Calculated properties

ZnAl2O4(100) on a Mg2NF(001) substrate
functional: r2SCAN+rVV10
interface separation energy: 2.08 J/m²
minimum atom–atom distance between film and substrate: 1.92 Å
interface dipole: 2.12 eV

Mo3Si/AlSb(001)
functional: r2SCAN with HSE06 band edges
remark: this method failed a lab check: a barrier's change between two contacts on one III–V crystal; this method failed a lab check: a barrier's change between two nitrides or other such compounds on Si or Ge
ΦBn: 0.92 eV
ΦBp: 0.65 eV